Simulation summary

With the study of adsorption in HSE06+D4 (starting from r2SCAN+rVV10's structures), we obtain for a (010) slab of orthorhombic PtRbCs5Te2 (Amm2) (slab: large) an adsorption energy ΔE_H calculated with HSE06+D4 of -0.42 eV.
With r²SCAN, we obtain for tetragonal CdKAs (P4/nmm) an E_f of -0.56 eV/atom.
With r²SCAN, we obtain for trigonal Pt2V2C (P-3m1) (no spin) a cell volume per atom of 12.4 Å3/atom.
Calculations on a (10-14) slab of rhombohedral ZrCaP2 (R-3m) with PET-MAD, on structures that it relaxed and DFT didn't (remark: on (10−14), O next to Zr, H to P) yield a machine-learned force field (MLFF) energy of side-by-side H2O dissociation products at MLFF-optimized geometries of -0.67 eV.
Calculations on a (210) slab of orthorhombic Cu3BS3 (Pnma) with r2SCAN+rVV10 yield an E_surf of 0.48 J/m².
Calculations on monoclinic HfSc5N4 (C2/m) with r²SCAN yield a B0 of 152 GPa.
With HSE06, we obtain for orthorhombic aluminum tantalate (Pbcn) a computed bandgap of 4.99 eV.
With r²SCAN, we obtain for a (113) slab of monoclinic Zr8YSrC3N7 (P2/m) (remark: on (113), N next to Y, H to N, Sr and Y) an Ea(NH3* dissociation, r2SCAN) of 0.26 eV and a transition-state (TS) energy for NH3 splitting at the r2SCAN level of -0.56 eV.
Calculations on tetragonal PaCaSb2 (P4/mmm) with r²SCAN yield a magnetization M of 0.00 μB/atom.
Calculations on CaPt2Sn3 (Pn-3m) with PBEsol yield a magnetization M of 0.00 μB/atom.
With r2SCAN+rVV10, we obtain for a (012) slab of orthorhombic Bi2InBa2F (P212121) an E_surf of 0.58 J/m².
With r²SCAN, we obtain for orthorhombic Ba4Al6O14 (Cmc21) a depth of the in-gap state of the self-trapped hole of 2.88 eV, an energy gain upon hole self-trapping of 1.49 eV and an O-site self-trapped hole (STH) level above the valence band edge of 2.88 eV.
Calculations on monoclinic Pd7B4 (C2/c) with r²SCAN yield a cell volume per atom of 12.4 Å3/atom.
With PBEsol, we obtain for tetragonal U2GeSi5 (I4/mmm) a crystallographic density Dx of 8.85 g/cm3, a formation energy with respect to competing phases of 15 meV per atom and a total DOS at the Fermi energy of 0.80 per eV per atom.
With r²SCAN, we obtain for a (10-10) slab of hexagonal CuPt4Ba (P-6m2) an E_surf of 1.46 J/m².
Calculations on trigonal V2Ni6O9 (P-31m) with PBE0 yield a computed bandgap of 3.63 eV.